Computed values

## Pb5SnS4Se2 (P-3m1)
HSE06 results
calculated bandgap: 0.61 eV

## Zn2PBr (P-4m2)
r2SCAN results
lattice parameter a: 4.053 Å
lattice parameter c: 5.656 Å

## ordered BaS0.25Se0.75 (R-3m), neutral barium vacancy (VBa) (next to 3 S and 3 Se), 32-atom cell
HSE06 results
calculated maximum gap around the Fermi energy: 2.728 eV
calculated occupied-unoccupied gap: 0.000 eV
total spin moment ms of the cell: 2 μB
maximum local spin moment: 0.355 μB

## Mg2FeTaO6 (R3)
PBEsol results
remark: not the ground state
shear modulus (VRH average): 75.50 GPa
Young's modulus E in the Hill approximation: 196.6 GPa
stiffness matrix element C11: 295.7 GPa
stiffness matrix element C12: 128.3 GPa